With LDA, we obtain for Ca3Ir2Ge4 (calcium iridium germanide) (space group C2/m, monoclinic) a density of states within about 0.4 eV of the Fermi level of 0.414 states/eV per atom.

Calculations on a (1 0 1) slab of Sr2Pd intermetallic (space group I4/mcm, tetragonal) (12.7 Å film) with PBEsol yield a work function of 2.62 eV.

With SOGGA11, we obtain for vanadium incorporated on the chromium sublattice in Cr4Fe5 intermetallic (space group I4/mmm, tetragonal) (1 in 12) (remark: doubtful) a net spin moment of the cell of 28.63 μB.

With r2SCAN, we obtain for gallium incorporated on the arsenic sublattice (site 1 of 3) in CuGe3As4 (space group Pmn2_1, orthorhombic) (1 in 16) a mean distance from the doped site to its 4 nearest neighbours of 2.429 Å and a change in volume per atom of 0.294 %.